Simulation summary

lapieite (NiCuSbS$_{3}$), (010) face, 7.4 Å slab
functional: vdW-DF2
E$_{vac}$ − E$_{VBM}$: 5.56 eV